Q: What does DFT (PBEsol) give for Pt<sub>6</sub>Si<sub>5</sub> (P2<sub>1</sub>/m)?
A: The volume is 15.1 Å³ per atom.

Q: What does GFN1-xTB (tight binding) give for Mo3ReS8 (Imm2) (+1.8% shear strain between [001] and [010])?
A: The density of states within about 0.4 eV of the Fermi level is 0.240 states/eV per atom.

Q: What does DFT (PBE) give for Ba<sub>2</sub>HfS<sub>4</sub> (I4/mmm) ((100) biaxial strain, ε = +1.5%)?
A: The energy relative to the unstrained cell is 4.905 meV/atom and the mean in-plane stress, positive in tension is 1.821 GPa.

Q: What does DFT (PBEsol) give for BaCd<sub>2</sub>O<sub>3</sub> (Cmmm) (P = 2 GPa)?
A: The volume is 17.0 Å³ per atom.

Q: What does DFT (PBEsol) give for Ga6SbBi5 (Cm) (-3% uniaxial strain along [010])?
A: The lattice constant a is 14.81 Å, the lattice constant b is 4.323 Å, the lattice constant c is 12.75 Å, the density is 7.148 g/cm³, the mean distance to the nearest neighbour is 2.695 Å and the shortest distance from Bi to its first shell of neighbours is 2.710 Å.

Q: What does WC give for InAgO (Cmme) (remark: doubtful: it includes the strain energy of another functional's geometry)?
A: The formation energy is -0.32 eV per atom.

Task: estimate the r²SCAN+rVV10 result for AlB<sub>3</sub>N<sub>4</sub> (C2/m) ((001) biaxial strain, ε = -0.5%) (remark: doubtful: the cell may not be fully relaxed).
Answer: electron effective mass 0.88 electron masses

Q: What does DFT (LDA) give for Cs<sub>2</sub>ReCl<sub>6</sub> (Fm-3m)?
A: The magnetic moment is 0.33 μB per atom.